Task: estimate the r²SCAN result for orthorhombic perovskite LaInO3.
Answer: elongation of the equilibrium shape 1.032, flatness of the equilibrium shape 1.01, share of the equilibrium shape on its main form of face 59 %, mean surface energy of the equilibrium shape 1.19 J/m², formation energy of a 5 nm particle -2.663 eV per atom and sphericity of the equilibrium shape 0.93

Task: estimate the r2SCAN+rVV10 result for Cr4ZnGaC2 (P-6m2, No. 187).
Answer: elongation of the equilibrium shape 1.1, flatness of the equilibrium shape 1, mean surface energy of the equilibrium shape 2.181 J/m², formation energy of a 5 nm particle 0.145 eV per atom and sphericity of the equilibrium shape 0.94

Task: estimate the r2SCAN+rVV10 result for Sr5In2Bi6 (Pbam, No. 55).
Answer: elongation of the equilibrium shape 1.1, flatness of the equilibrium shape 1.3, share of the equilibrium shape on its main form of face 35 %, mean surface energy of the equilibrium shape 0.604 J/m², formation energy of a 5 nm particle -0.687 eV per atom and sphericity of the equilibrium shape 0.93

Task: estimate the r²SCAN result for Sc2ZrN3 (Immm, No. 71).
Answer: elongation of the equilibrium shape 1.01, flatness of the equilibrium shape 1, mean surface energy of the equilibrium shape 1.476 J/m², formation energy of a 5 nm particle -1.986 eV per atom and sphericity of the equilibrium shape 0.81

Task: estimate the r²SCAN result for Zr5NbC5 (C2/m, No. 12).
Answer: elongation of the equilibrium shape 1.07, flatness of the equilibrium shape 1.07, share of the equilibrium shape on its main form of face 36 %, mean surface energy of the equilibrium shape 1.69 J/m², formation energy of a 5 nm particle -0.651 eV per atom and sphericity of the equilibrium shape 0.81

Task: estimate the r²SCAN result for NaNi2O4 (P2/m, No. 10).
Answer: elongation of the equilibrium shape 1.02, flatness of the equilibrium shape 1.485, share of the equilibrium shape on its main form of face 46 %, mean surface energy of the equilibrium shape 0.75 J/m² and formation energy of a 5 nm particle -1.180 eV per atom

Task: estimate the r²SCAN result for Gd3Rh2Tl3 (P-62m, No. 189).
Answer: elongation of the equilibrium shape 1.02, flatness of the equilibrium shape 1, share of the equilibrium shape on its main form of face 52 %, mean surface energy of the equilibrium shape 0.94 J/m², formation energy of a 5 nm particle -0.402 eV per atom and sphericity of the equilibrium shape 0.95

Task: estimate the r²SCAN result for Hf2BN (Cmcm).
Answer: elongation of the equilibrium shape 1.01, flatness of the equilibrium shape 1.18, share of the equilibrium shape on its main form of face 53 %, mean surface energy of the equilibrium shape 2.044 J/m², formation energy of a 5 nm particle -1.128 eV per atom and sphericity of the equilibrium shape 0.87